Simulation summary

Formula  Space group  Case  Theory  Result
CsHNaP  P3m1  (11-20) surface plane, 15.2 Å thick film  r²SCAN+D3(BJ)  electron affinity 1.74 eV
BaMgO2  P3121  neutral Ba vacancy, 36-atom cell  r2SCAN  mean outward shift of the defect site's first shell of neighbours 0.308 Å; largest shift of a host atom 0.341 Å
MnPt2Sn4  R-3m  Co_Pt center, substituted fraction x = 1/8  r2SCAN  lattice constant a 4.340 Å; lattice constant c 27.36 Å; mean distance from the doped site to its 8 nearest neighbours 2.653 Å; change in volume per atom -1.592 %
MnNi3  P63/mmc  (0001) surface plane, 8.1 Å thick film  r²SCAN+rVV10  density of states within about 0.2 eV of the Fermi level 0.662 states/eV per atom; spin polarisation near the Fermi level -48.74 %; largest spin moment on one atom 3.900 μB